| crystal | case | functional | remark | BE(Ru 3d5/2) relative to the Fermi edge with single-line experimental calibration [eV] | XPS chemical shift of Ru 3d5/2 from the substrate component [eV] | initial-state part of BE(Ru 3d5/2) − BE(substrate Ru 3d5/2) [eV] | final-state (screening) contribution to the Ru 3d5/2 binding energy shift from the substrate line [eV] |
|---|---|---|---|---|---|---|---|
| bare Ru(0001) | surface Ru atom (bonded to 9 Ru, and to I of the adsorbate; level with the adsorbate-free surface's top heavy atom; one of 5 alike) beside reacted SiH2I2 (split into Si (on Ru), 2 × H (on Ru) and 2 × I (on Ru)), coverage 0.99 per nm² | r2SCAN ΔSCF on r2SCAN+rVV10 geometries | its lab check passed, but had no case like this; other products may be lower | 279.68 | -0.31 | -0.27 | -0.04 |